Calculated properties

We ran HSE on orthorhombic Sn2Al2Sr3 [Immm] (r²SCAN geometry, a < b < c setting) and found that its ballistic-limit conductance per cross-sectional area, current crossing the (111) plane is 0.201 ×10¹⁵ S/m².

When the reaction cyclo[CH2CH2CHCHCH2CHCHCH]* → cyclo[CH2CHCHCHCH2CHCHCH]* + H* on Si-terminated PtSi(011) (axes b < a < c) is calculated with rev-vdW-DF2, the r(C···H) of the scissile bond in the transition structure is 1.44 Å, the TS imaginary mode frequency with a frozen slab (absolute value) is 577 1/cm, the net adsorbate charge at the transition state from Bader analysis is -0.79 e and the ZPE correction to Ea,fwd is -0.19 eV.

We ran ωB97X-D3(BJ) on gaseous AsH2(OH) (name: hydroxyarsine) and found that its arsenic–hydrogen distance (centre to ligand) is 1.529 Å, its internuclear separation R(As–O) is 1.794 Å, its H–As–H interatomic angle is 91 deg and its H–As–O interatomic angle is 99 deg.

We ran DFT-LDA on rutile-phase TiO2 containing 1 Y and 1 Ta in place of Ti atoms per 8 formula units (single-domain Cm phase, lowest-energy configuration sampled, clamped at its stress-free lattice, 0 K, parent rutile axes ordered a ≤ b) (remark: the same calculation in r2SCAN+rVV10 missed its lab check; the cell is polar, so this may be a frozen ferroelectric's response; undoped rutile TiO2 comes out much too soft) and found that its effective k value along b over ±1 MV/cm is 109, its induced dipole moment per unit volume along b at 1 MV/cm (dielectrically stiffer sense) is 9.45 μC/cm², its energy stored per unit volume in a 1 MV/cm field along the stiffer of the ±b directions is 4.50 J/cm³, its field-induced polarization at 1 MV/cm along b in the softer sense is 9.64 μC/cm² and its volumetric capacitive energy density at 1 MV cm⁻¹ along b, for the field sign giving the larger induced polarization is 4.67 J/cm³.

When tetrakis(dimethylamido)hafnium adsorbed on a full inhibitor layer of pyridine (bound by pyridine → C5H4N* + ½ H2; 4.7 per nm²), less one molecule per cell, on clean tungsten (110) surface (1.48 nm² supercell) is calculated with transition-state theory on rev-vdW-DF2//r²SCAN+rVV10 (remark: not checked against measurements; with estimated vibrations), the molecular desorption activation energy from the local Arrhenius slope at 250 °C is 0.80 eV, the common logarithm of k_des in s⁻¹ for the molecularly adsorbed species leaving intact at 150 °C is 9.6, the common logarithm of k_des in s⁻¹ for the molecularly adsorbed species leaving intact at 250 °C is 11.4 and the common logarithm of k_des in s⁻¹ for the molecularly adsorbed species leaving intact at 350 °C is 12.6.

We ran r²SCAN+rVV10 on a C atom (bonded to 2 H, C and Si) of intact adsorbed Si(nPr)(OMe)3 on hydroxylated (-111) surface of monoclinic HfO2 with 2.3 terminal and 2.3 bridging OH groups per nm² (coverage 0.76 × 10¹⁴ cm⁻²) and found that its minimum bond distance r_min(C–H) is 1.09 Å, its d_max(C–H) is 1.10 Å, its bond distance R(C–C) is 1.53 Å, its r(C-Si) is 1.89 Å and its z coordinate relative to the highest non-hydrogen atom of the slab without adsorbate is 1.8 Å.

We ran RPBE//rev-vdW-DF2 on the reaction Ir(CH2CHCHCH2)(Cp)* → Ir(Cp)* + CH2CHCHCH2* on Ir(211) and found that its forward activation barrier from the adsorbed reactant is 0.14 eV and its apparent activation energy relative to the gas-phase reactant is -1.70 eV.

We ran PBEsol on r²SCAN geometries on an Ag dopant on a N site in tantalum mononitride [P-6m2, no. 187] (remark: not checked against measurements; may not be converged with the cell's size) and found that its solution energy of Ag relative to bulk Ag and N2 is 12.40 eV.

When the aqueous cleavage of the Si-O bond of Si(CH(CH3)2)(OH)2-OSiH3 (a cluster model of a low-k film or a silane's monolayer) by HF (3 additional explicit water molecules, 1 M etchant, associative mechanism) is calculated with LC-ωPBE-D3(BJ)/SMD//B3LYP-D4 (remark: this method missed its lab check; the change with temperature is unreliable), the log10 of the pseudo-first-order Eyring rate constant per bond in s⁻¹ at 80 °C and 1 mol/L etchant is 0.8.

We ran transition-state theory on CCSD(T)//PBE0-D3(BJ) on the gas-phase reaction Y(NMe2)3 + NH3 → Y(NH2)(NMe2)2 + HNMe2 (remark: not checked against measurements; the saddle lies below the separated products; the reactants first form a complex; the barrier from the reactants' complex may be much higher) and found that its log10(k′/s⁻¹), with k′ the pseudo-first-order rate constant at 100 Pa co-reactant and 400 °C is 6.7.

We ran PBEsol ΔSCF on r²SCAN+rVV10 geometries on a C atom (bonded to 2 O and C) of intact adsorbed acetic acid on a-Al2O3 functionalized with OH at 7.2 groups/nm² (coverage 0.90 × 10¹⁴ cm⁻²) (remark: not checked against measurements; one small patch, and a learned potential made the glass; the surface is metastable, as it has a lower form; less sure, as electrons probably drifted into a level that the hole pulls down) and found that its C 1s binding energy shift relative to C bonded to 2 O and C in gas-phase AcOH is -0.26 eV.

We ran r²SCAN with a full core hole on an O atom (neighbours Ga at 1.90 Å (which has 4 O), Zn at 1.96 Å (3 O), Zn at 2.08 Å (4 O), In at 2.26 Å (5 O); 2.98 Å from the defect) at an O vacancy (charge +2; the missing O was bonded to 1 In and 2 Zn; nearest metals Zn at 2.2 Å, In at 2.6 Å, Zn at 2.9 Å, Zn at 3.2 Å and In at 3.2 Å) in amorphous multicomponent oxide with In, Ga and Zn cations in a mole ratio of 3:1:2 (remark: such values missed their lab check; a learned potential made the glass) and found that its defect-induced shift of the same atom's O K-edge onset is 0.31 eV and its O K-edge absorption centroid shift relative to the same atom without the defect is 0.02 eV.

When gaseous RuC4O4, the monomer of Ru3(CO)12 (from the crystal with space group P21/c, 4 formula units per primitive cell) is calculated with rev-vdW-DF2, the magnitude of the molecular dipole is 0.00 D and the harmonic frequency of the softest vibrational mode is 24 1/cm.

When an O atom (bonded to 3 Ga; 3.24 Å from the defect) at interstitial H (charge +1; as a hydroxyl; nearest metals Ga at 2.4 Å, Ga at 2.4 Å, Ga at 2.7 Å, Ga at 2.7 Å and Ga at 2.7 Å) in amorphous Ga2O3 is calculated with r²SCAN (remark: not checked against measurements; a learned potential made the glass; without the cell's charged background, about 0.2 eV higher per unit of positive charge; with the core hole its sign may differ), the initial-state contribution to the O 1s binding energy shift from the average over O atoms in the defect-free film is -0.04 eV and the initial-state ΔBE(O 1s) vs. the same atom without the defect is -0.07 eV.

We ran HSE on the O(i)–O(i) center in 4H-silicon carbide (4H stacking, Q = +1 e, electron spin 1/2, symmetry ≈ Cs) (remark: this charge is never the stable one) and found that its total spin population on the C atoms is 0.85 electrons, its total spin population on the O atoms is 0.07 electrons and its total spin population on the Si atoms is 0.08 electrons.

We ran transition-state theory on rev-vdW-DF2//r²SCAN+rVV10 on RuO4 adsorbed on a-SiO2 surface terminated by 4.1 Si-CH3 nm⁻² (1.45 nm² supercell) (remark: not checked against measurements; a lower, reacted state exists; one patch of a glass that a learned potential made; the slab may have a lower form) and found that its molecular desorption activation energy from the local Arrhenius slope at 250 °C is 0.32 eV, its common logarithm of k_des in s⁻¹ for the molecularly adsorbed species leaving intact at 150 °C is 11.5, its common logarithm of k_des in s⁻¹ for the molecularly adsorbed species leaving intact at 250 °C is 12.2, its common logarithm of k_des in s⁻¹ for the molecularly adsorbed species leaving intact at 350 °C is 12.7 and its common logarithm of k_des in s⁻¹ for the molecularly adsorbed species leaving intact at 450 °C is 13.0.